First-principles data

Compound & Space group & Functional & Remark & Result \\
\hline
MgTe & F-43m & r2SCAN & - & CBM shift per unit temperature at 300 K excluding lattice expansion -0.42 meV/K; CBM ZPR (fixed lattice) -45 meV; fixed-lattice ΔE$_{CBM}$(300 K) -144 meV \\
orthorhombic antiperovskite Ba$_3$GeO & - & r2SCAN with spin–orbit coupling & The undoped crystal's own electrons and holes change the coefficient by 10 μV/K or more up to 10¹⁹ per cm³ at 600 K and up to 10²⁰ at 900 K, and the second set's often at heavier doping and lower temperature too. Those values hang on the gap, and on giving electrons and holes the same relaxation time. r2SCAN usually makes a gap too narrow. HSE06 gives these bands a gap of 0.57 eV & thermoelectric power of the undoped crystal at 300 K with density-of-states scattering -627 μV K⁻¹; thermoelectric power of the undoped crystal at 600 K with density-of-states scattering -312 μV K⁻¹; thermoelectric power of the undoped crystal at 900 K with density-of-states scattering -201 μV K⁻¹ \\